Lu2In(11-24) (P6_3/mmc) / r²SCAN+rVV10 / surface energy γ 1.33 J/m2
A15 Ti3Au(321) / r²SCAN / surface energy γ 2.17 J/m2
C15 HfNi2 (Fd-3m), face: (1 1 1) / r²SCAN / surface energy γ of the (111) face with its energetically favored termination 2.29 J/m2
Bi8In3Nb4SbO28 (P2/m), spin polarization neglected / HSE / formation enthalpy -1.70 eV atom⁻¹